First-principles data

Crystal & Space group & Functional & Bulk modulus [GPa] \\
\hline
AgAuS & Cmcm & SevenNet-0 (machine-learned potential) & 33 \\